Simulation summary

ordered TlCl₀.₅I₀.₅ (Amm2), -1.6% equibiaxial strain in (001) by rev-vdW-DF2 => distance from I to its farthest first-shell neighbor 3.746 Å, lattice strain perpendicular to the (001) planes 0.644 %
La₃Cs₃Si₂I₄ (Cc), +1% equibiaxial strain in (001) by DFT-PBE => distance from I to its farthest first-shell neighbor 3.846 Å, lattice strain perpendicular to the (001) planes -0.863 %
AuTe₂I (Pmma), -2% equibiaxial strain in (001) by DFT-PBEsol => distance from I to its farthest first-shell neighbor 3.998 Å, lattice strain perpendicular to the (001) planes 2.207 %
HfTiI8 (P2), +0.5% uniaxial strain along [010] by PBE+D3(BJ) => distance from I to its farthest first-shell neighbor 2.989 Å, average lateral strain -0.098 %
SbSI (P2₁/m), uniaxially strained by -0.5% along [100] by PBE+D3(BJ) => distance from I to its farthest first-shell neighbor 3.383 Å, average lateral strain 0.121 %
TlAuI₄ (P2₁/c), +1.5% equibiaxial strain in (001) by rev-vdW-DF2 => distance from I to its farthest first-shell neighbor 2.699 Å
SbI₃Cl₈ (P1̄), uniaxially strained by -0.5% along [100] by PBE+D3(BJ) => distance from I to its farthest first-shell neighbor 2.917 Å
Sb₂SSeI₂ (Pmn2₁), -3% equibiaxial strain in (001) by PBE+D3(BJ) => distance from I to its farthest first-shell neighbor 3.154 Å, lattice strain perpendicular to the (001) planes 3.359 %
Ge₂SbS₂I₃ (Cmcm), pressurized to 0.5 GPa by rev-vdW-DF2 => distance from I to its farthest first-shell neighbor 3.352 Å, dilatation ΔV/V -1.826 %
FeCuI₄ (Cm), -4.5% equibiaxial strain in (001) by rev-vdW-DF2 => distance from I to its farthest first-shell neighbor 2.796 Å, lattice strain perpendicular to the (001) planes 3.430 %